Simulation summary

crystal  symmetry  functional  formation energy [eV/atom]
In3ThCl7  Cm, no. 8  r²SCAN+rVV10  -1.69
CsMn2P6O18  P-1, no. 2  r²SCAN+U  -2.42
RbAgCeF6  P312  r²SCAN  -3.12
pyrite-type PdSb2  -  r²SCAN  -0.34
Sr3La3ScTe8  R-3m  r²SCAN+rVV10  -1.82
Sc2MgAl  P4/mmm, no. 123  r²SCAN  -0.27
Sr5Mg4In  P4/mmm, no. 123  r²SCAN  -0.15
Sn2TeI2  R-3m, no. 166  r²SCAN+rVV10  -0.41
ScZrSi2  Amm2, no. 38  r²SCAN  -0.91
TlLaZnSe3  Cmcm, no. 63  r²SCAN+rVV10  -1.33
Ti2Te2O5F5  P21/m, no. 11  r²SCAN+U+rVV10  -2.54
Pd4Cu3Te  Fmmm, no. 69  r²SCAN  -0.15
K2HgSe  Fm-3m, no. 225  r²SCAN+rVV10  -0.93
CePaSe2  R-3m, no. 166  r²SCAN  -1.73
Ni19Si12  C2, no. 5  r²SCAN  -0.48
Yb3P6O6N8  P-3  r²SCAN  -1.67
Li6RuH8  Fm-3m, no. 225  r²SCAN  -0.47
Rb4Ce3HfSe8  R-3m  r²SCAN+rVV10  -1.85
Na3LiCr2S6  C2/m, no. 12  r²SCAN  -1.09
SrPt6P2  Pa-3, no. 205  r²SCAN  -0.75
CaPtAg  Imma  r²SCAN  -0.64
Sc3Cu7Zn2  R-3m  r²SCAN  -0.24
YPuAs2  R-3m  r²SCAN  -1.62
YbPt(CO3)2  P-1, no. 2  r²SCAN  -1.64